Simulation summary

- HgAs2S4 [C2/m]: PBEsol E_f -0.15 eV/atom
- Ba3B2Hf3O12 [No. 189]: LDA calculated electronic band gap 3.69 eV
- GaPOS3 [No. 1], +1.2% uniaxial deformation along [001]: SevenNet-0 (machine-learned potential) mean atomic volume 21.8 A^3/atom
- NaTlSeTe [No. 24], fixed NaInSeTe cell: HSE06 calculated electronic band gap 1.47 eV
- VTl2F4 [No. 139], +0.8% biaxial strain parallel to (001): rMS-RPBEl net spin moment 0.43 μ_B/atom
- Sr2CuZnO4 [P4/mmm], +2% biaxial strain in the (001) plane: HSE06 mean atomic volume 16.6 A^3/atom
- KLi2SbS4 [No. 121]: SevenNet-0 (machine-learned potential) (remark: without LO-TO splitting) highest phonon wavenumber at q = 0 (without LO–TO splitting) 344 cm^-1
- Hf3ZrIr4As4 [No. 215]: PET-OMAD-S (machine-learned potential) mean atomic volume 18.8 A^3/atom